First-principles data

orthorhombic RbVO2F2 (Amm2, No. 38)
functional: r²SCAN
density: 3.83 g/cm³
energy above competing phases: 10 meV/atom
cohesive energy: 4.98 eV/atom

tetragonal HgIn2SiTe4 (I-42m, No. 121)
functional: r2SCAN+rVV10
density: 6.58 g/cm³
energy above competing phases: 168 meV/atom
cohesive energy: 2.77 eV/atom

Rb2TeSe2 (Cmc21)
functional: r2SCAN+rVV10
density: 4.40 g/cm³
energy above competing phases: -57 meV/atom
cohesive energy: 2.91 eV/atom

orthorhombic PbSO4 (Cmcm, No. 63)
functional: r²SCAN
density: 5.52 g/cm³
cohesive energy: 4.43 eV/atom
lab value: PbSO4 (Pnma): density = 6.2 g/cm³ (298 K), cohesive energy = 4.1291 eV per atom (standard enthalpy of atomisation at 298 K)

CsLuInAsTe2 (Cmcm)
functional: r2SCAN+rVV10
density: 6.15 g/cm³
energy above competing phases: 51 meV/atom
cohesive energy: 3.81 eV/atom

triclinic Pb2HgI6 (P-1, No. 2)
functional: r2SCAN+rVV10
density: 6.11 g/cm³
energy above competing phases: 16 meV/atom
cohesive energy: 2.32 eV/atom

orthorhombic TaRuGe (Pnma, No. 62)
functional: r²SCAN
density: 12.82 g/cm³
energy above competing phases: 48 meV/atom
cohesive energy: 6.42 eV/atom
states at Fermi level: 0.66 per eV per atom

tetragonal BaBr2Cl4 (I4/mmm, No. 139)
functional: r²SCAN
density: 2.96 g/cm³
energy above competing phases: 55 meV/atom
cohesive energy: 2.67 eV/atom

RbBa3Bi4O12 (R-3c)
functional: r²SCAN
density: 7.80 g/cm³
energy above competing phases: -1 meV/atom
cohesive energy: 4.33 eV/atom
states at Fermi level: 0.11 per eV per atom

monoclinic Tl4SrV2O8 (P21, No. 4)
functional: r2SCAN+rVV10
density: 6.79 g/cm³
energy above competing phases: 36 meV/atom
cohesive energy: 5.02 eV/atom

orthorhombic PbZrSe3 (Pnma, No. 62)
functional: r²SCAN
density: 6.70 g/cm³
energy above competing phases: 66 meV/atom
cohesive energy: 4.37 eV/atom

cubic TlBa2PbO6 (Fm-3m, No. 225)
functional: GGA-PBEsol
density: 8.30 g/cm³
states at Fermi level: 0.30 per eV per atom